DFT results

Compound	System	Functional	Remark	min. C-Rh interatomic distance, d_min [Å]	net atomic charge of the C solute from Bader analysis [e]	Normal expansion relative to the clean grain boundary [Å]
C at the Σ3 (111)[1-10] symmetric tilt grain boundary (coherent twin) in fcc Rh	interstitial, 1.33 solute atoms per nm²	r²SCAN	the solute's site lies off the boundary plane	2.00	-0.59	0.06